Compound  Symmetry  Functional  Result
C26H24Cl2N8NiO10S2  P-1, No. 2  r2SCAN+rVV10  average Bader volume of Ni 9.0 Å³; average Bader volume of C 9.9 Å³; average Bader volume of O 16.3 Å³; average Bader volume of N 13.6 Å³; average Bader volume of H 5.9 Å³; average Bader volume of S 25.1 Å³
C10H18N2O8Zn  P2_1/c, No. 14  r2SCAN+rVV10 shifted to the HSE06 gap  photon energy hν at the 1 per micron onset of direct absorption 4.74 eV; theoretical absorption threshold measured from the band-gap energy 0.14 eV; photon energy hν at the 10 per micron onset of direct absorption 5.05 eV; direct absorption coefficient at 589 nm 0.00 per μm; ideal PCE at 0.5 μm absorber thickness (direct transitions only) 0.0 %
Ba2V3O9  P21  r2SCAN+U shifted to the HSE06 gap  photon energy hν at the 1 per micron onset of direct absorption 4.44 eV; theoretical absorption threshold measured from the band-gap energy 1.18 eV; photon energy hν at the 10 per micron onset of direct absorption 4.86 eV; direct absorption coefficient at 589 nm 0.00 per μm; ideal PCE at 0.5 μm absorber thickness (direct transitions only) 0.2 %
Rh5IrS8  F-43m  DFT-r2SCAN  enthalpy of formation -0.51 eV/atom